Calculated properties

thermal ALD of TiN on N/Ti-terminated TiN(100) from Ti(N(CH3)2)3Cp, then NH3, then H2 (doses: 10 Pa for 2 s then 100 Pa for 10 s then 100 Pa for 10 s, with 5 s purges) was studied in a mean-field microkinetic model on r2SCAN+rVV10//rev-vdW-DF2 (worse than guessing on published processes) (remark: this model missed its lab check; the model lacks some of a nitride's states, so a lack of growth may be false; growth from the precursor alone may be false; the model has no sink for the precursor's carbon, so any that stays limits growth; self-limited growth), where its net areal density of N atoms added per cycle at 400 °C equals 1.9 atoms/nm² and its net areal density of Ti atoms added per cycle at 400 °C equals 1.9 atoms/nm².